DFT results

* Br<sub>2</sub>S<sub>2</sub>Ta (P-1, #2): HSE06+D3 theoretical minimum direct band gap 2.42 eV, density 5.82 g cm⁻³, formation energy ΔE<sub>cp</sub> relative to the most competing phases 9 meV per atom